Simulation summary

We ran SCAN on ScAlN2O8 in C2 (remark: doubtful) and found that its hole mass (harmonic mean over directions) is 4.787 m_e.

We ran DFT-PBEsol on Mg2TiSiO6 in #146 and found that its hole mass (harmonic mean over directions) is 1.636 m_e, its shear modulus (Hill average) is 102.0 GPa, its Young's modulus (Hill average) is 258.6 GPa, its elastic constant C11 is 372.8 GPa and its elastic constant C12 is 153.1 GPa.

We ran PBE+D2 on ZnSnO2 in #99 (remark: doubtful) and found that its hole mass (harmonic mean over directions) is 1.584 m_e.

When SrSnO3 in P4/mbm (-2.25% biaxial strain in the (001) plane, other dimensions held) is calculated with DFT-PBE, the hole mass (harmonic mean over directions) is 0.992 m_e, the energy relative to the unstrained cell is 15.05 meV/atom and the mean in-plane stress, positive in tension is -7.813 GPa.

We ran DFT-PBE on Zr2TiSiO8 in #65 (-3% uniaxial strain along [100], other dimensions held) and found that its hole mass (harmonic mean over directions) is 1.962 m_e, its energy relative to the unstrained cell is 14.64 meV/atom and its uniaxial stress, positive in tension is -14.53 GPa.

When a sheet of ZrSSe is calculated with DFT-PBE, the hole mass (harmonic mean over directions) is 0.209 m_e.

When disodium oxide in #225 is calculated with DFT (LDA) (remark: doubtful), the hole mass (harmonic mean over directions) is 5.016 m_e.

When Ba2ZrSnO6 in #123 is calculated with DFT-PBE (remark: doubtful), the hole mass (harmonic mean over directions) is 1.259 m_e.

When YAl3N4 in #12 (on the lattice of YSc3N4) is calculated with DFT-PBEsol, the hole mass (harmonic mean over directions) is 0.310 m_e.

When yttrium niobate in #65 is calculated with DFT-PBEsol, the hole mass (harmonic mean over directions) is 2.249 m_e.

When K2AgFeF6 in Fm-3m (+2% uniaxial strain along [111], other dimensions held) is calculated with DFT-PBE (remark: not the ground state; doubtful), the hole mass (harmonic mean over directions) is 1.184 m_e.

We ran DFT-r2SCAN on ordered In0.5Ga0.5P in #115 and found that its hole mass (harmonic mean over directions) is 0.209 m_e.

We ran DFT-PBEsol on Ti3SiO8 in #10 (-1.2% biaxial strain in the (001) plane) and found that its hole mass (harmonic mean over directions) is 2.407 m_e, its energy relative to the unstrained cell is 3.258 meV/atom and its mean in-plane stress, positive in tension is -4.177 GPa.

When Sc2AlN3 in #164 (+2% uniaxial strain along [11-20], other dimensions held) is calculated with DFT-PBEsol (remark: doubtful: the gap is so narrow that the bands may be inverted), the hole mass (harmonic mean over directions) is 0.424 m_e.

We ran PBE+D3 on beta-indium monoselenide (remark: doubtful: the gap is so narrow that the bands may be inverted) and found that its hole mass (harmonic mean over directions) is 0.102 m_e. In experiments on InSe (hexagonal), the hole mass is 0.5 m_e (in the basal plane).

We ran PBE+D3(BJ) on ordered Ge0.75Si0.25O2 in #10 (+2.4% biaxial strain in the (010) plane) and found that its hole mass (harmonic mean over directions) is 1.401 m_e.

When ordered Zr0.75Ti0.25O2 in #38 (-0.5% uniaxial strain along [100]) is calculated with optB88-vdW (remark: doubtful), the hole mass (harmonic mean over directions) is 1.816 m_e.

We ran DFT-PBE on Ba2ZrTiO6 in #25 (at 2 GPa) (remark: doubtful) and found that its hole mass (harmonic mean over directions) is 1.276 m_e.

When GeSi5N8 in Pm (+3% biaxial strain in the (001) plane, other dimensions held) is calculated with GFN1-xTB (tight binding), the hole mass (harmonic mean over directions) is 1.844 m_e, the energy relative to the unstrained cell is 26.25 meV/atom and the mean in-plane stress, positive in tension is 11.37 GPa.

When SrPbZr2O6 in P4/mmm is calculated with DFT-PBEsol (remark: doubtful), the hole mass (harmonic mean over directions) is 1.744 m_e.

When Sr2HfTiO6 in #38 is calculated with DFT (LDA) (remark: doubtful), the hole mass (harmonic mean over directions) is 1.323 m_e.

When Al2CS in #160 (-3.6% biaxial strain in the (0001) plane) is calculated with r²SCAN+D3(BJ) (remark: doubtful), the hole mass (harmonic mean over directions) is 0.530 m_e.

When WTeO6 in #4 is calculated with DFT-PBEsol (remark: doubtful), the hole mass (harmonic mean over directions) is 1.365 m_e.

We ran DFT-PBE on YAlN2 in P3m1 (-0.8% biaxial strain in the (0001) plane) and found that its hole mass (harmonic mean over directions) is 1.442 m_e.